| formula | symmetry | case | theory | computed energy gap [eV] |
|---|---|---|---|---|
| Hf3TaNb2C6(010) surface | C2/m | 4.8-Å-thick slab | HSE | 0.0 |
| ScZr8 | P6/mmm | - | HSE | 0.0 |
| La3Ga3Ge(010) surface | Imm2 | 6.6-Å-thick slab | HSE | 0.0 |
| WSTe | R3m | - | LDA | 0.0 |
| Ti5B3Si2 | C2/m | - | r²SCAN | 0.0 |
| Cs2AgNbS4(010) surface | Fddd | 10.6-Å-thick slab | HSE | 2.5 |
| ZrPtSi | P63mc | (10-10) surface, 3.6 Å film | GGA-PBEsol | 0.0 |
| Sr3Ga4(010) surface | Immm | 7.1-Å-thick slab | HSE | 0.0 |
| SrO | - | (10-11) slab, ≈15 Å thick, O → S substitution at the outermost O sites | HSE12 | 2.4 |
| Ge3S2I2 | C2/m | sheet, 2 layers | HISS+SOC | 1.8 |
| Y5RuIr4 | P4/mmm | (101) surface, 13.3 Å film | HSE | 0.0 |
| Mg6In2N(111) surface | Fm-3m | 20.4-Å-thick slab | HSE | 0.0 |
| ordered W0.75Mo0.25N(110) surface | Pmn21 | 8.1-Å-thick slab | HSE | 0.0 |
| FrCdP | P4/nmm | - | HSEsol+SOC | 0.6 |
| RuFeIr4 | Pmmm | - | PBEsol+DMFT | 0.0 |
| LaNi2SnP | P4/nmm | - | HSE | 0.0 |